Simulation summary

Compound	Space group	Theory	Electronic density of states at the Fermi level N(E_F) [per eV per atom]
AgGe4La2Pt3	P-4m2	DFT-r2SCAN	0.45